Q: What does r2SCAN meta-GGA give for intermetallic Sc₅Ga₂ (Ibam, No. 72)?
A: The plasma frequency is 1.84 eV, the rms Fermi velocity is 1.76 ×10⁵ m/s, the resistivity times mean free path is 27.9 ×10⁻¹⁶ Ω m², the lowest plasma frequency is 1.61 eV, the highest plasma frequency is 2.03 eV and the resistivity times mean free path along best axis is 23.9 ×10⁻¹⁶ Ω m².

Task: estimate the r²SCAN shifted to the HSE06 gap result for TlIO₄ (thallium periodate) (I4₁/a, No. 88).
Answer: onset of direct absorption at 1 per μm 3.34 eV, theoretical onset above band gap 0.16 eV, onset of direct absorption at 10 per μm 3.47 eV, direct absorption at 589 nm 0.00 per μm and efficiency of an ideal solar cell 0.5 μm thick by direct absorption 1.9 %

Q: What does r2SCAN meta-GGA give for palladium titanium selenide (PdTi₃Se₆) (R3̄, No. 148)?
A: The interband ε2 (3 eV) is 9.7 and the interband ε2 (5 eV) is 6.7.

Task: estimate the HSE06 hybrid DFT result for CaSbS2I (C2/m).
Answer: theoretical band gap 1.9 eV

Task: estimate the r2SCAN meta-GGA result for intermetallic YMgRhAu (F4̄3m, No. 216).
Answer: absorption of a small sphere in water (400 to 700 nm) 31 μm²/μm³ and absorption of a small sphere in water (700 to 1350 nm) 4.2 μm²/μm³

Q: What does r2SCAN meta-GGA give for Sr2RuIrSi2 (P-4m2)?
A: The elastic constant (C11) is 162 GPa, the elastic constant (C12) is 43.6 GPa, the elastic constant (C13) is 14.9 GPa, the elastic constant (C33) is 23.5 GPa, the elastic constant (C44) is 22.3 GPa and the elastic constant (C66) is 78.1 GPa.

Task: estimate the r2SCAN meta-GGA result for intermetallic Mg₂Ni₃Rh (P6₃/mmc, No. 194).
Answer: field gradient Vzz (Mg) 0.39 ×10²¹ V/m², field gradient's asymmetry (Mg) 0.00, quadrupole coupling size (Mg) 1.89 MHz, highest NQR line (Mg) 0.566 MHz, field gradient Vzz (Ni) 0.80 ×10²¹ V/m² and field gradient's asymmetry (Ni) 0.20

Task: estimate the GW (G0W0 from r²SCAN) result for barium copper tantalum oxide (Ba₂CuTaO₆) (Fm3̄m, No. 225).
Answer: theoretical band gap 1.7 eV

Task: estimate the r2SCAN meta-GGA result for the 99Ru Mössbauer effect in tantalum ruthenium boride (Ta₂RuB₂) (P4/mbm, No. 127).
Answer: isomer shift against Ru metal (Ru) -0.03 mm/s, quadrupole coupling (Ru) -0.15 mm/s, field gradient Vzz (Ru) -1.88 ×10²¹ V/m² and field gradient's asymmetry (Ru) 0.00

Task: estimate the r2SCAN meta-GGA result for intermetallic Pt₁₅AlSn₄ (P4/mmm, No. 123).
Answer: mean Bader charge (Pt) -0.47 e, mean Bader charge (Al) 2.15 e and mean Bader charge (Sn) 1.24 e

Q: What does r2SCAN meta-GGA give for intermetallic HfCuGa (P6₃mc, No. 186)?
A: The states at Fermi level with spin-orbit coupling is 0.19 per eV per atom.

Q: What does r2SCAN meta-GGA give for RuZnSbO₆ (P4₂nm, No. 102)?
A: The largest spin moment within a sphere is 1.54 μB and the best other order less best altermagnet is -9.9 meV per magnetic atom.

Q: What does r²SCAN+rVV10 give for intermetallic Ce₂NiBi₄ (P4̄m2, No. 115)?
A: The volume is 28 Å³/atom.

Task: estimate the r2SCAN meta-GGA result for niobium manganese nitride (Nb₃Mn₃N) (I4₁md, No. 109).
Answer: formation energy -0.5 eV/atom

Q: What does r²SCAN+U+rVV10 give for VPb₃Br₂Cl₆ (C2/m, No. 12)?
A: The magnetic moment is 0.0 μB/atom.

Q: What does r2SCAN meta-GGA give for CaScMg6 (P-6m2)?
A: The mean Bader basin volume (Ca) is 16.3 Å³, the mean Bader basin volume (Sc) is 19.2 Å³ and the mean Bader basin volume (Mg) is 26.9 Å³.